DFT results

Ti₄N₄SO (Cm) was studied in r2SCANh, where its calculated energy band gap equals 2.7 eV.
Within r2SCAN+D3(BJ), the (010) surface of CdAg₂SiSeTe₃ (Cm) (t_film = 8.8 Å) is found to have a CBM depth below vacuum of 4.3 eV.
The point defect Cl_{S} (next to 2 As) in arsenic pentasulfide (Fdd2) (1 out of 30) was studied in DFT-PBEsol (remark: doubtful: the result may have an error that comes from the set-up or the analysis), where its mean distance between the dopant and its 2 nearest neighbours equals 2.730 Å.
Within MACE-MPA-0+D3(BJ) (machine-learned potential), ordered CaBiO₂I₀.₇₅Br₀.₂₅ (Cm) is found to have a shear sound speed (polycrystalline) of 1.834 km s⁻¹ and a Debye temperature (elastic) of 221.9 K.
The (112̄0) surface of CuSrAs (P6₃/mmc) (t_film = 8.4 Å) was studied in hybrid DFT (HSE06) (remark: doubtful: this k-mesh is coarse for a metal), where its E_vac − E_VBM equals 3.7 eV.
Within DFT-PBEsol, the (001) surface of TlK₂Br₃ (Immm) (t_film = 20.9 Å) is found to have a surface energy σ of 0.2 J/m2.
Br substituting for Se (site 3 of 3) in Ti5Se8 (C2/m) (1 in 16) was studied in TM (remark: doubtful: it includes the strain energy of another functional's geometry), where its substitution energy E_sub equals 0.2 eV.
Within DFT-PBEsol, Ag2Cu3NiSn2 (Pm) is found to have an electronic density of states near the Fermi level (within about 0.4 eV) of 0.368 states/eV per atom.
Within hybrid DFT (HSE06), the point defect Pt_{Sn} in TiSn₂O₄ (P4₂/mbc) (1 out of 8) is found to have a calculated energy gap between occupied and unoccupied states of 1.293 eV.
Within DFT (r2SCAN), In₃Rh₇ (C2/m) is found to have a lattice parameter a of 14.21 Å, a lattice parameter b of 4.051 Å, a length of lattice vector c of 5.544 Å, a volumetric mass density of 11.46 g/cc, a mean nearest-neighbor separation of 2.702 Å and a β (conventional cell) of 104.9 degrees.
barium nickelate (P6₃mc) was studied in DFT (r2SCAN) (remark: doubtful), where its formation energy from the elements equals -2.0 eV per atom.
The (112̄0) surface of AuPd₂Pt (R3̄m) (t_film = 11.1 Å) was studied in optB88-vdW (remark: doubtful: it includes the strain energy of another functional's geometry), where its surface energy σ equals 1.8 J/m2.
Within DFT (r2SCAN), the neutral point defect Al_{Mg} (next to 11 Al and 1 Mg) in Al₁₃Mg₃ (Amm2) (32-site supercell) is found to have a mean outward displacement of first-shell atoms from the defect site of -0.034 Å and a displacement d_max of the most displaced host atom of 0.038 Å.
Fe substituting for Nb (7-fold site) in Nb5Se4 (I4/m) (1 in 15) was studied in DFT (r2SCAN), where its lattice parameter a equals 9.884 Å, its length of lattice vector c equals 3.485 Å, its mean distance between the dopant and its 7 nearest neighbours equals 2.671 Å and its relative change in mean atomic volume equals -0.194 %.
The point defect As_{Se} in ordered Mg₀.₂₅Cd₀.₇₅Se (P4̄3m) (1 out of 16) was studied in r2SCAN-L (remark: doubtful: it includes the strain energy of another functional's geometry), where its substitution energy E_sub equals 2.4 eV.
Within MACE-MPA-0 (machine-learned potential), the (010) surface of Ga₄N₂PAs (Cm) (t_film = 5.3 Å) is found to have a surface energy σ of 0.5 J/m2.